First-principles data

Crystal & Space group & Theory & E$_{form}$ [eV atom⁻¹] & lab value \\
\hline
CsAsSe2 & Cm & HSE06 & -0.7 & - \\
RbNaO & P6$_{3}$/mmc, hexagonal & r2SCAN+rVV10 & -1.2 & - \\
tetradymite-type Hf$_{2}$PTe$_{2}$ & R$\bar{3}$m, rhombohedral & optB86b-vdW & -1.1 & - \\
Li2TbAl & Fm-3m & PBEsol & -0.2 & - \\
titanium dioxide (TiO$_{2}$) & Cmmm, orthorhombic & r²SCAN & -3.2 & TiO2 (phase not stated): formation enthalpy -944.7 kJ/mol (298 K) \\
tungsten trioxide (WO$_{3}$) & P6$_{3}$, hexagonal & LDA & -2.4 & WO3 (P21/c): formation enthalpy -2.179 eV/atom (298 K) \\
ScRh3Ge2 & P6/mmm & r²SCAN & -0.7 & - \\
H$_{3}$SI & R3m, rhombohedral & r²SCAN & -0.1 & - \\
Zn$_{2}$TaN$_{3}$ & Cmc2$_{1}$, orthorhombic & r²SCAN & -0.7 & - \\
Na$_{2}$Be$_{2}$AsP & Pmma, orthorhombic & r²SCAN & -0.6 & - \\
MgSn(BO$_{3}$)$_{2}$ & R$\bar{3}$, rhombohedral & r2SCAN+rVV10 & -2.6 & - \\
Y$_{2}$PaCH$_{4}$ & R3m, rhombohedral & r²SCAN & -0.7 & - \\